Compound, System, Theory, Remark, "Binding energy at the deepest site in the host (free gas as zero, negative if bound, median across 5 cells) [eV]"
a-SiO2, one H2O molecule, rev-vdW-DF2 on r2SCAN+rVV10 geometries, not checked against measurements; a learned potential made the glass, -0.39